DFT results

crystal; symmetry; system; functional; density of states within about 0.4 eV of the Fermi energy [states/eV per atom]
Ag7Cu; I4/mmm, No. 139; Cu_Ag^0 center (next to 8 Ag and 4 Cu), simulation box of 32 atoms; WC; 0.279